{"compound": "potassium rhenium iodide K2ReI6", "space_group": "Fm-3m, No. 225", "method": "r²SCAN", "remark": "not the ground state", "bulk modulus B [GPa]": 12}
{"compound": "Bi7As3", "space_group": "Cm", "method": "LDA", "polycrystalline shear modulus in the Voigt-Reuss-Hill approximation [GPa]": 19.37, "E_Hill [GPa]": 50.55}
{"compound": "GeI3Tl", "space_group": "R3m, No. 160", "system": "-0.8% uniaxial strain along [0001]", "method": "GW (G0W0@PBE)", "calculated bandgap [eV]": 1.38}
{"compound": "ordered HgS0.5Te0.5", "space_group": "Pmmn, No. 59", "method": "PBEsol", "volume [A^3/atom]": 23.7}